Computed values

Ag<sub>6</sub>Al<sub>2</sub>Ca<sub>3</sub>Sr [R3m] by r2SCAN+SOC → average DOS within approximately ±0.4 eV of the Fermi level 0.479 states/eV per atom
MoV<sub>3</sub> [C2/m] by DFT-PBEsol → average DOS within approximately ±0.4 eV of the Fermi level 1.227 states/eV per atom
Cl<sub>3</sub>Cs<sub>2</sub>F<sub>2</sub>Zn [Amm2] by DFT (LDA) (remark: doubtful: it relaxed to a cell whose proportions differ from the given one's by over 8%) → average DOS within approximately ±0.4 eV of the Fermi level 0.703 states/eV per atom
MoNb [Imma] by DFT-PBEsol → average DOS within approximately ±0.4 eV of the Fermi level 0.692 states/eV per atom, frequency of the highest optical mode at Γ in the computed cell 260.1 cm⁻¹
CaO<sub>3</sub>Ta [Imma] by DFT-HSE06 → average DOS within approximately ±0.4 eV of the Fermi level 0.258 states/eV per atom
VMo2N3 [R32] by OFR2 → average DOS within approximately ±0.4 eV of the Fermi level 0.528 states/eV per atom, formation energy referenced to the P-6m2 phases of MoN and VN -22.98 meV atom⁻¹
Ga<sub>2</sub>YZn<sub>2</sub> [Fmmm] by OFR2 → average DOS within approximately ±0.4 eV of the Fermi level 0.246 states/eV per atom
ClIO<sub>2</sub>Tl<sub>2</sub> [Pmm2] by DFT (LDA) → average DOS within approximately ±0.4 eV of the Fermi level 0.176 states/eV per atom
Mg<sub>3</sub>Pb<sub>4</sub>S<sub>7</sub> [R-3m], +0.75% uniaxial strain along [0001] by DFT-PBEsol → average DOS within approximately ±0.4 eV of the Fermi level 0.049 states/eV per atom, E(ε) − E(0) 0.312 meV atom⁻¹, applied uniaxial stress (σ > 0 for tension) 0.596 GPa
HfV<sub>10</sub>Zr [C2/m], +0.8% biaxial strain in the (001) plane by TM → average DOS within approximately ±0.4 eV of the Fermi level 1.630 states/eV per atom
NbAg3Au [Cm] by DFT-r2SCAN → average DOS within approximately ±0.4 eV of the Fermi level 0.739 states/eV per atom, frequency of the highest optical mode at Γ in the computed cell 181.1 cm⁻¹, formation energy referenced to the I4/m phases of NbAu<sub>4</sub> and NbAg<sub>4</sub> -43.07 meV atom⁻¹
B1 InP by DFT-HSE06 (remark: doubtful) → average DOS within approximately ±0.4 eV of the Fermi level 0.426 states/eV per atom
AgAlCuTe<sub>3</sub> [P1] by MS-PBEl → average DOS within approximately ±0.4 eV of the Fermi level 0.472 states/eV per atom
rock-salt AsIn [Fm-3m] by DFT-HSE06 → average DOS within approximately ±0.4 eV of the Fermi level 0.416 states/eV per atom, frequency of the highest optical mode at Γ in the computed cell 164.0 cm⁻¹
MgMo2Se4 [Fd-3m] by WC (remark: not the ground state) → average DOS within approximately ±0.4 eV of the Fermi level 0.410 states/eV per atom, near-E<sub>F</sub> spin polarization 22.53 %, maximum atom-resolved spin moment 1.983 μ_B
HfTaNbC3 [P-3m1] by DFT-HSE06 → average DOS within approximately ±0.4 eV of the Fermi level 0.243 states/eV per atom, G<sub>Hill</sub> 236.7 GPa, VRH Young's modulus 565.8 GPa, elastic stiffness constant C<sub>11</sub> 617.2 GPa, elastic stiffness constant C<sub>12</sub> 140.9 GPa, elastic stiffness constant C<sub>13</sub> 170.7 GPa
Hf2ZrTi3Al6 [C2/m] by DFT-HSE06 → average DOS within approximately ±0.4 eV of the Fermi level 0.577 states/eV per atom, frequency of the highest optical mode at Γ in the computed cell 313.1 cm⁻¹, formation energy referenced to the P4/mmm phases of HfTiAl<sub>2</sub> and ZrTiAl<sub>2</sub> 0.251 meV atom⁻¹
IrO<sub>4</sub>Pt [Cmmm] by LDA+SOC → average DOS within approximately ±0.4 eV of the Fermi level 0.499 states/eV per atom
B<sub>6</sub>Mo<sub>2</sub>Ta<sub>3</sub>W [C2] by r2SCAN+SOC → average DOS within approximately ±0.4 eV of the Fermi level 0.332 states/eV per atom, formation energy referenced to the Amm2 phases of TaMoB<sub>2</sub> and TaWB<sub>2</sub> -1.500 meV atom⁻¹
CuMo<sub>2</sub>NiTi<sub>8</sub> [I4/mmm] by r2SCAN+rVV10 → average DOS within approximately ±0.4 eV of the Fermi level 1.348 states/eV per atom
Ge<sub>4</sub>Ta<sub>3</sub>Te<sub>4</sub>Zr [I4mm] by SOGGA11 → average DOS within approximately ±0.4 eV of the Fermi level 0.429 states/eV per atom
W4V2CN5 [P3m1] by rev-vdW-DF2 → average DOS within approximately ±0.4 eV of the Fermi level 0.533 states/eV per atom
Si<sub>3</sub>Sn<sub>2</sub> [Imm2] by DFT-PBEsol → average DOS within approximately ±0.4 eV of the Fermi level 0.112 states/eV per atom
Al<sub>2</sub>CrFe<sub>2</sub>Re<sub>3</sub> [Fmmm] by AM05 → average DOS within approximately ±0.4 eV of the Fermi level 0.985 states/eV per atom